Calculated properties

PBEsol+DMFT predicts that Ru2As3Bi (Pm) has a maximum long-time d-shell magnetic moment in the paramagnetic phase of 0.031 Bohr magnetons, a largest instantaneous d-shell magnetic moment of 1.434 Bohr magnetons and a quasiparticle mass enhancement of 1.088.